Simulation summary

With PBE0@PBE, we obtain for ordered CdSe₀.₂₅Te₀.₇₅ in P3m1 (+2% biaxial strain in the (0001) plane, other dimensions held) a computed Eg of 1.6 eV.
With mBJ, we obtain for the copper aluminum oxide CuAlO₂ in P6₃/mmc (on the lattice of CuGaO2) a computed Eg of 1.9 eV.
Calculations on the copper aluminum molybdenum selenide CuAlMo₂Se₈ in P2 with PBEsol yield a computed Eg of 0.0 eV.
Calculations on SiC in P3m1 with PBE yield a computed Eg of 1.9 eV. As measured, SiC (4H, P63mc) has a band gap of 3.2 eV (298 K).